Computed values

* Mo12Ir2PtAl in Pmm2, no. 25: GGA-PBEsol mean density of states in a window of roughly ±0.4 eV centred on EF 0.879 states/eV per atom
* indium monotelluride in Fm-3m, no. 225, substitutional Fe on the In site, 1 of 16 replaced: MGGAC mean density of states in a window of roughly ±0.4 eV centred on EF 0.452 states/eV per atom, spin polarization near EF -12.80 %, cell spin magnetic moment 3.133 μB, largest atomic spin magnetic moment 3.403 μB
* delta-Pd2Al3, substitutional Ge on the Pd site, 8.33% Ge doping: r2SCAN+D3(BJ)-ATM mean density of states in a window of roughly ±0.4 eV centred on EF 0.190 states/eV per atom
* Ru6Al5P in Immm: GGA-PBEsol mean density of states in a window of roughly ±0.4 eV centred on EF 0.577 states/eV per atom